Simulation summary

With r²SCAN+rVV10, we obtain for rhombohedral AgIn4SbSe8 in R3m an rms thermal displacement of Ag atoms parallel to c at 298 K of 0.161 angstrom, an Ag RMS displacement ⊥ c at 298 K of 0.165 angstrom, an rms thermal displacement of In atoms parallel to c at 298 K of 0.158 angstrom, an In RMS displacement ⊥ c at 298 K of 0.136 angstrom, an rms thermal displacement of Sb atoms parallel to c at 298 K of 0.121 angstrom and a Sb RMS displacement ⊥ c at 298 K of 0.148 angstrom.